| Formula | Space group | System | Functional | Remark | Result |
|---|---|---|---|---|---|
| ReO3-type AlF3 | - | neutral V_F center, 32-atom supercell | DFT (PBE) | - | avg. 1NN radial relaxation around the defect (+ outward, − inward) -0.021 Å; largest host-atom relaxation distance 0.033 Å |
| Hf1 Pt1 Si2 | Pmc2_1, #26 | - | DFT (PBEsol) | - | density of states within about 0.2 eV of the Fermi energy 0.470 states/eV per atom |
| Fe2 Ni1 | P-3m1, #164 | (0001) surface, 7.4 Å thick film | DFT (PBE) | - | net magnetization 2.07 Bohr magnetons per atom |
| Bi2 Pd1 | I4/mmm, #139 | (100) surface, 5.0 Å thick film | DFT (PBEsol) | doubtful: it includes the strain energy of another functional's geometry | surface energy 0.71 J m-2 |